With r2SCAN+rVV10, we obtain for the reaction HfCl4 → HfCl3* + Cl* at a full inhibitor layer of butanethiol (bound by BuSH → C4H9S* + ½ H2; 5.7 per nm²), less one molecule per cell, on pristine Ru(0001) (1.57 nm² cell) a reacting Hf-Cl distance at the transition state of 4.36 Å, a reacting Hf-Ru distance at the transition state of 3.21 Å and a reacting Cl-Ru distance at the transition state of 2.38 Å.
With DFT (r2SCAN), we obtain for W_Al in α-aluminium oxide [R-3c, #167] (remark: this charge state isn't settled) a Bader charge of the W atom (defect charge +3) of 3.20 e, a Bader charge of the W atom (defect charge +2) of 2.85 e, a Bader charge of the W atom (defect charge +1) of 2.43 e, a Bader charge of the W atom (defect charge 0) of 1.93 e, a Bader charge of the W atom (defect charge -1) of 1.32 e and a Bader charge of the W atom (defect charge -2) of 0.69 e.
With HSE06 ΔSCF on r2SCAN+rVV10 geometries, we obtain for a Si atom (in Cl3Si; bonded to 3 Cl, and to O of the surface) of reacted SiCl4 (split into Cl3Si (on O) and Cl (on Si)) on dried a-SiO2 slab with a free OH coverage of 1.4 nm⁻² and strained Si exposed at the surface (coverage 0.69 per nm²) (remark: not checked against measurements; one small patch, and a learned potential made the glass; the surface is metastable, as it has a lower form; other products may be lower) a core-level Si 2p3/2 binding-energy shift (relative to Si bonded to 4 Cl in gaseous SiCl4) of -0.75 eV.
With HSE06 on r2SCAN geometries, we obtain for an O atom (bonded to 1 In and 2 Ga; 2.71 Å from the defect) at interstitial H (charge -1; as H on metal; nearest metals In at 1.8 Å, Ga at 2.1 Å, Ga at 2.6 Å, Ga at 2.8 Å and Ga at 2.8 Å) in a-InGaZnO4 obtained at a quenching rate of 3 K ps⁻¹ (remark: such values missed their lab check; a learned potential made the glass; usually not the lowest form at this charge; includes a lasting rearrangement of the glass) a quadrupole coupling C_Q of ¹⁷O of 5.48 MHz.
Calculations on HCOOH adsorbed on bare Si(100), with buckled dimers (p(2×2)) (coverage 0.85 per nm², intact) with r2SCAN+rVV10 (remark: at best metastable, as a reacted form is lower in r2SCAN+rVV10) yield a shortest bond from adsorbate C to surface Si of 2.00 Å, a shortest bond from adsorbate O to surface Si of 1.68 Å, a largest change in C-O bond length on adsorption of 0.273 Å, a largest change in C-H bond length on adsorption of -0.006 Å and a largest change in O-H bond length on adsorption of 0.000 Å.
Calculations on a Zn atom (bonded to 4 O; 2.87 Å from the defect) at an O vacancy (charge +2; the missing O was bonded to 4 Zn; nearest metals Zn at 2.1 Å, Zn at 2.4 Å, Zn at 2.5 Å, Zn at 2.9 Å and Ga at 3.0 Å) in amorphous Ga-Zn oxide (Ga:Zn = 1:2) with HSE06 on r2SCAN geometries (remark: such values missed their lab check; a learned potential made the glass; includes a lasting rearrangement of the glass) yield a quadrupole coupling C_Q of ⁶⁷Zn of 21.5 MHz.
With detailed balance with unit sticking on optB88-vdW//rev-vdW-DF2, we obtain for atomic Cl adsorbed on Mo(321) (remark: the same calculation in rev-vdW-DF2 missed its lab check on binding energies) a log10 of the desorption rate constant in s⁻¹ (200 °C) of -35.0, a log10 of the desorption rate constant in s⁻¹ (300 °C) of -26.4 and a log10 of the desorption rate constant in s⁻¹ (400 °C) of -20.4.
Calculations on an O atom (in OS; bonded to S, and to Si of the surface) of reacted SOCl2 (split into OS (on Co and Si) and 2 × Cl (on Co and Si)) on bare CoSi2(111), ending in a Si-Co-Si trilayer (coverage 0.91 per nm²) with PBEsol ΔSCF on r2SCAN+rVV10 geometries (remark: not checked against measurements; other products may be lower) yield a core-level O 1s binding-energy shift (relative to O bonded to S in gaseous SOCl2, after adding the adsorbate-free surface's work function) of -3.02 eV.